MACE-MPA-0 (machine-learned potential) run on CoPdNi in Imm2 finished: volume = 12.6 Å³/atom
HSE06 hybrid DFT run on KHfTe₂ in R3m finished: calculated band gap = 0.00 eV
GLLB-SC run on In₄Ga₂Se₅S in P3m1, at 2 GPa finished: mean electron effective mass = 0.13 m_e
vdW-DF3-opt2 run on BaCuSO in Pmmm finished: volume = 20.0 Å³/atom
r2SCAN meta-GGA run on Cd₇STe₆ in I4̄m2 finished: density = 5.579 g/cm³, mean distance to the nearest neighbour = 2.784 Å, lattice constant a = 4.582 Å, lattice constant c = 44.93 Å, mean distance from the Cd site to its 4 nearest neighbours = 2.799 Å
HSE06 hybrid DFT run on CdMoN₂ in P6₃mc, uniaxially strained by -1.5% along [0001] finished: density of states within about 0.2 eV of the Fermi level = 0.081 states/eV per atom
r2SCAN+D3(BJ) run on C₇H₁₀NO₅P in P1̄, at 2 GPa (remark: without LO-TO splitting) finished: highest zone-center phonon frequency = 3257 cm-1
HSE06 hybrid DFT run on Ca₂CoPt₃ in R3̄m (remark: not the ground state; without LO-TO splitting) finished: highest zone-center phonon frequency = 249 cm-1
r2SCAN meta-GGA run on NbRu₈ in I4/mmm finished: density of states within about 0.2 eV of the Fermi level = 1.106 states/eV per atom
LAK run on Ir7Sn in Fm-3m, on the lattice of Pt7Sn finished: density of states within about 0.2 eV of the Fermi level = 0.780 states/eV per atom
EAM (force field) run on Co₄Au₅ in I4/mmm (remark: doubtful: it relaxed to a cell whose proportions differ from the given one's by over 8%) finished: bulk modulus = 178 GPa
DFT (PBEsol) run on Y3MnAl3Ga2 in P-62m finished: density of states within about 0.2 eV of the Fermi level = 0.545 states/eV per atom, spin polarisation near the Fermi level = -48.74 %, largest spin moment on one atom = 2.643 μB